First-principles data

Crystal	Space group	Theory	Result
tetragonal Mg$_2$AgAu$_5$	I4/mmm, #139	DFT-r2SCAN	unscreened Drude plasma frequency ħω_p 7.74 eV; minimum Drude plasma frequency over polarization directions 7.53 eV; plasmonic quality factor −ε$_1$/ε$_2$ at 633 nm 1.7; solar absorptance α$_s$ (opaque) 20 %; VLT (10 nm film) 40 %; energy width ΔE of the hyperbolic window 0.00 eV
monoclinic K$_3$ScSb$_2$Se$_6$	C2/m, #12	r2SCAN+rVV10	ΔE(VB1–VB2) 0.48 eV